crystal & space group & system & method & result \\
\hline
Mg2RuSi & P63/mmc & 99Ru Mössbauer spectrum & r2SCAN meta-GGA & Ru Mössbauer isomer shift with respect to ruthenium metal -0.17 mm/s; eQV_zz(Ru) -0.49 mm/s; EFG V$_{zz}$ (Ru) -6.32 ×10²¹ V/m²; (V$_{xx}$ − V$_{yy}$)/V$_{zz}$ at the Ru site 0.00 \\
rhombohedral strontium rhodium selenide (SrRh$_{6}$Se$_{8}$) & R-3 & - & r2SCAN meta-GGA & resistivity–mean free path product along the worst axis 66.1 ×10⁻¹⁶ Ω m² \\
Sr2Cu3AuAs4 & P-4m2 & - & r2SCAN meta-GGA & interband ε$_{2}$ at 0.5 eV 55; interband ε$_{2}$ at 0.75 eV 30; interband ε$_{2}$ at 1 eV 16; interband ε$_{2}$ at 1.25 eV 7.7; interband ε$_{2}$ at 1.5 eV 5.7; interband ε$_{2}$ at 2 eV 7.6 \\
tetragonal intermetallic Sc$_{2}$Au$_{3}$ & I4/mmm & - & r2SCAN meta-GGA & Sc 3d PDOS at E$_{F}$ (states/eV/Sc atom) 0.65; Au 5d PDOS at E$_{F}$ (states/eV/Au atom) 0.054 \\
alpha-CrPO4-type SrCo$_{2}$Fe(PO$_{4}$)$_{3}$ & - & - & r2SCAN+U & V/N 12.0 Å³ per atom \\
tetragonal intermetallic Zr$_{4}$RhZn$_{3}$ & P4/mmm & - & r2SCAN meta-GGA & λ at the reflectance dip 390 nm; reflectivity at the dip wavelength 43 % \\
Sm2ThS5 & Pnma & - & r2SCAN shifted to the HSE06 gap & n$_{∞}$ 2.67; clamped-ion dielectric permittivity ε(∞) 7.12; index of refraction at 589 nm 2.86; static electronic birefringence 0.038; birefringence Δn at 589 nm 0.055; direct optical absorption onset E$_{onset}$ at 1 μm⁻¹ 2.67 eV \\
tetragonal intermetallic Ca$_{5}$PdZn$_{4}$ & P4/mmm & - & r2SCAN meta-GGA & ħω_p (intraband, unscreened) 5.36 eV; minimum unscreened plasma energy over polarizations 4.79 eV; energy of the lowest-lying plasmon 9.80 eV; LSPR quality factor −ε′/ε″ (λ = 633 nm) 1.5; solar-weighted absorptance of an optically thick sample 29 %; T$_{lum}$ (film thickness 10 nm) 50 % \\